{"compound": "low-density amorphous structure of InGaZnO₄ at 5.53 grams per cubic centimetre", "system": "O atom (bonded to 1 In, 1 Ga and 2 Zn; 3.74 Å from the defect) at interstitial H (charge -1; as H on metal; nearest metals Zn at 1.7 Å, Ga at 1.8 Å, Zn at 2.2 Å, Ga at 2.9 Å and Ga at 3.1 Å)", "method": "LAK on r²SCAN geometries", "remark": "such values missed their lab check; a learned potential made the glass; usually not the lowest form at this charge", "¹⁷O QCC (C_Q) [MHz]": 2.19}